DFT results

Compound	Symmetry	Case	Functional	Remark	Result
amorphous phase of MgAl2O4	-	reaction Al-O + H2O → Al-OH + H-O of one molecule with one Al-O bond, attack on the Al of an AlO4 unit at one 1.83 Å bond chosen for a low saddle point, leaving O shared by 3 Al at 112° and 131° to that bond	transition-state theory on r2SCAN+rVV10	not checked against measurements; a learned potential made the glass; other bonds change too; may be several orders of magnitude too high; the search is unsure in glasses with a metal; includes a lasting rearrangement of the glass; no tunnelling or back reaction	log10 of the rate per bond in s⁻¹ (in equilibrium with the gas at 1 bar, 25 °C) 6.0
nickel monoaluminide	Pm-3m	suspended (111)-oriented film, 1.07 nm in thickness,, 13 atomic planes, Al termination on each side, ordered Cl adsorption on the top surface at 7.1 atoms nm⁻²	r²SCAN	this method missed its lab check on elements' work functions	work function (mean of the top and bottom faces) 5.45 eV